Simulation summary

Crystal, Symmetry, System, Theory, Result
MoSi2, I4/mmm, "cleavage through a sheet of As on Si sites in the (001) plane, C11b structure, 2.44 As per nm² or 1 per 4 primitive cells of the plane, neutral cell, cut between atomic planes 1.33 Å apart, with Si outermost on both sides", r2SCAN, rigid separation energy (at a rigid opening of 0.25 Å) 0.375 J/m²; rigid separation energy (at a rigid opening of 0.45 Å) 0.965 J/m²; rigid separation energy (at a rigid opening of 0.56 Å) 1.323 J/m²; rigid separation energy (at a rigid opening of 0.65 Å) 1.617 J/m²; rigid separation energy (at a rigid opening of 0.9 Å) 2.385 J/m²; rigid separation energy (at a rigid opening of 1.4 Å) 3.448 J/m²
Ga2O3, R-3c, "cleavage on the (0001) plane, corundum-type structure, cut between atomic planes 0.60 Å apart, with Ga outermost on both sides", r2SCAN, rigid separation energy (at a rigid opening of 0.15 Å) 0.178 J/m²; rigid separation energy (at a rigid opening of 0.3 Å) 0.595 J/m²; rigid separation energy (at a rigid opening of 0.45 Å) 1.135 J/m²; rigid separation energy (at a rigid opening of 0.53 Å) 1.439 J/m²; rigid separation energy (at a rigid opening of 0.6 Å) 1.708 J/m²; rigid separation energy (at a rigid opening of 0.8 Å) 2.439 J/m²
cobalt disilicide, Fm3̄m, "decohesion at a (111) layer of tantalum atoms substituting for cobalt, fluorite-type structure, 2.05 Ta per nm² or 1 per 4 primitive cells of the plane, neutral cell, cut between atomic planes 1.53 Å apart, with Si outermost on both sides", r2SCAN, rigid separation energy (at a rigid opening of 0.25 Å) 0.383 J/m²; rigid separation energy (at a rigid opening of 0.45 Å) 0.948 J/m²; rigid separation energy (at a rigid opening of 0.65 Å) 1.515 J/m²; rigid separation energy (at a rigid opening of 0.9 Å) 2.103 J/m²; rigid separation energy (at a rigid opening of 1.4 Å) 2.799 J/m²; rigid separation energy (at a rigid opening of 2.2 Å) 3.151 J/m²